First-principles data

1. ScAl3 [Pm-3m], Ni diffusing by the vacancy mechanism, Al-site substitutional–vacancy pair, vacancy also on the Al site: r2SCAN Bader charge of Ni in the lowest-energy configuration -1.18 e, m_Ni, lowest-energy state 0.0 μB, ΔV_rel (ground state) -6.8 Å^3, shortest Ni-Al distance in the lowest-energy state 2.74 Å, shortest Ni-Sc distance in the lowest-energy state 2.91 Å
2. SiH2I* dissociation to SiH2* and I* on NiSi(010) with mixed Ni/Si termination (indexed with b < a < c): rev-vdW-DF2 stretched Si-I bond length in the TS geometry (bond breaking) 2.98 Å, abs(ν_imag) at the TS, rigid slab 103 cm-1, Bader charge on the adsorbate in the transition state (net) -0.40 e, ZPVE correction to the forward barrier height -0.02 eV
3. hydroxylated monoclinic ZrO2(-111), with 4.5 bridging OH per nm², O atom (bonded to Mo, and to Zr of the surface) of intact adsorbed MoO2Cl2, coverage 0.75 per nm²: PBEsol ΔSCF on r2SCAN+rVV10 geometries (remark: not checked against measurements; a bond of the surface opens) O 1s binding energy shift relative to O bonded to Mo in gas-phase MoO2Cl2 -2.79 eV
4. the gas-phase protolysis Ir(CH2CHCH2)(CO)3 + HI → IrI(CO)3 + CH3CHCH2: ωB97M-V//ωB97X-D3(BJ) Eckart tunneling correction factor for the highest transition state at 100 °C 1, Eckart tunneling correction factor for the highest transition state at 200 °C 1, Eckart tunneling correction factor for the highest transition state at 300 °C 1, Eckart tunneling correction factor for the highest transition state at 400 °C 1
5. alpha-quartz SiO2 [P3221], S on O's site next to interstitial O, charge +1, C1 symmetry, local vibrational mode: the only one, mainly a stretch of S-O, in a phonon gap: r2SCAN (remark: its lab check passed, but had no case like this) harmonic ¹⁶O → ¹⁸O isotope shift for the defect O atom -38.6 cm-1, Δω_harm (³²S → ³⁴S, one S at 1.58 Å from the defect O atom) -5.2 cm-1
6. AgTi2 [I4/mmm], geometry optimized at the r²SCAN level: r2SCAN + Boltzmann transport with a constant mean free path (remark: not checked against measurements) transverse orbital magnetoresistance ratio averaged over three axes for field times mean free path of 100 T nm 0.30 %, transverse orbital magnetoresistance ratio averaged over three axes for field times mean free path of 1000 T nm 15 %, longitudinal Lorentz-force magnetoresistance Δρ/ρ0 (three-axis mean, B × mean free path = 100 T nm) 0.21 %, longitudinal Lorentz-force magnetoresistance Δρ/ρ0 (three-axis mean, B × mean free path = 1000 T nm) 11 %
7. α-Al2O3 [R-3c], C in an interstitial position (C_i), spin state with total moment 1 μB for defect charge +3 and 0 μB for defect charge +2: HSE06 (remark: the same atoms are lower as another defect; such values missed their lab check) ΔE_rel at q = +3, initial geometry q = +2 2.36 eV, Huang–Rhys factor S for relaxation in charge state +3 from the geometry of charge state +2 51, ħω_eff, charge state q = +3, along the +3/+2 configuration coordinate 42 meV, ΔE_rel at q = +2, initial geometry q = +3 2.73 eV, Huang–Rhys factor S for relaxation in charge state +2 from the geometry of charge state +3 46, ħω_eff, charge state q = +2, along the +3/+2 configuration coordinate 55 meV
8. clean Mo(110), C atom (bonded to 3 H and N; one of 8 alike) of intact adsorbed Hf(NMe2)4, adsorbed at an areal density of 0.89/nm²: r2SCAN on r2SCAN+rVV10 geometries (remark: the hole is probably overscreened in this small cell; a charge-transfer final state, so the main line may lie higher) Bader atomic charge q(C) in the core-hole final state, hole charge counted -0.77 e, adsorbate's uptake of Bader electrons in response to core ionisation (overstates the charge transfer) 0.76